Simulation summary

At the LAK ΔSCF on r2SCAN geometries level, an In atom (with a share of the trapped electrons; neighbours O at 2.11, 2.13 and 2.18 Å; nearest metal Ga at 2.75 Å; 1.49 Å from the defect) at an O vacancy (charge 0; the missing O was bonded to 1 In and 2 Ga; nearest metals In at 1.5 Å, Ga at 1.8 Å, Ga at 2.5 Å, Ga at 3.0 Å and Ga at 3.6 Å) in amorphous In-Ga oxide (In:Ga = 1:1) (remark: not checked against measurements; a learned potential made the glass) shows an In 3d chemical shift in binding energy, referenced to the average of all In sites in the defect-free film of -0.11 eV. At the rev-vdW-DF2//r2SCAN+rVV10 level, the removal of one surface atom as Zr(g) on ZrN(100), initially unterminated, after 4.8 N/nm² were exchanged for 2 O each (0.84 nm² cell) (remark: not checked against measurements; a rebuilt layer, which a real surface needn't reach; an upper bound) shows a ΔE<sub>rem</sub> (minimum over sites found, any ligands supplied by the surface) of 7.96 eV.